First-principles data

compound & symmetry & case & functional & remark & specific surface energy [J/m^2] \\
\hline
Sr4CeO6 & R-3c & (10-11) surface & DFT (r2SCAN) & - & 0.77 \\
Zr$_{6}$ReZn$_{5}$ (001) & Cmmm & - & DFT (r2SCAN) & - & 1.91 \\
Hf$_{3}$TiN$_{2}$ (102) & Amm2 & - & DFT (r2SCAN) & - & 2.24 \\
BaCo2Si2 & I4/mmm & (001) surface, no spin & DFT (r2SCAN) & - & 0.91 \\
GdBi$_{15}$O$_{16}$(SO$_{3}$)$_{8}$ (01$\bar{2}$) & P1 & - & DFT (r2SCAN) & - & 0.49 \\
Tb$_{2}$Ir$_{3}$Si (10$\bar{1}$3) & P6$_{3}$/mmc & - & DFT (r2SCAN) & - & 1.76 \\
Cu2GaAlTe4 & Pmn21 & (110) surface & r2SCAN+rVV10 & - & 0.44 \\
Ac$_{3}$Ru$_{4}$Ge$_{13}$ (110) & Pm$\bar{3}$n & - & DFT (r2SCAN) & - & 0.94 \\
CaNi4O8 & R-3m & (01-12) surface & r2SCAN+U & - & 0.94 \\
Mg$_{2}$InVN$_{4}$ (101) & I$\bar{4}$2m & - & r2SCAN+rVV10 & - & 2.24 \\
NiCuGa3 & P3m1 & (11-20) surface, no spin & DFT (r2SCAN) & - & 1.05 \\
GdSc23Te12S24 & Pmm2 & (010) surface & r2SCAN+rVV10 & - & 0.55 \\
Cs$_{2}$Sc$_{6}$S$_{9}$ (0001) & P$\bar{3}$1m & - & r2SCAN+rVV10 & - & 0.35 \\
Bi$_{4}$SbS$_{7}$ (201) & Cm & - & r2SCAN+rVV10 & perhaps lowered by a distortion & 0.27 \\
Ba2Ir3O10 & C2/m & (111) surface & DFT (r2SCAN) & perhaps lowered by a distortion & 0.94 \\
TaS5 & P21/m & (010) surface & r2SCAN+D4 & perhaps lowered by a distortion & 0.27 \\
SrCaAlTaO6 & I-4 & (110) surface & DFT (r2SCAN) & - & 1.40 \\
Tl$_{3}$SbS$_{3}$ (10$\bar{1}$1) & R3m & - & r2SCAN+rVV10 & - & 0.26 \\
Co$_{19}$Si$_{8}$B$_{4}$ (10$\bar{1}$) & C2 & - & DFT (r2SCAN) & - & 2.31 \\
Zr$_{5}$In$_{7}$Ga$_{5}$Sn$_{3}$ (101) & F222 & - & DFT (r2SCAN) & - & 1.01 \\
La$_{4}$YON$_{4}$ (31$\bar{2}$) & C2/m & - & r2SCAN+rVV10 & - & 0.96 \\
CaBiZnVO$_{6}$ (102) & P2$_{1}$ & - & DFT (r2SCAN) & - & 0.61 \\
LiSrBiMoO$_{6}$ (10$\bar{1}$1) & R3 & - & DFT (r2SCAN) & perhaps lowered by a distortion & 0.47 \\
CoCu$_{2}$In$_{3}$ (021) & Cmmm & - & DFT (r2SCAN) & - & 1.12 \\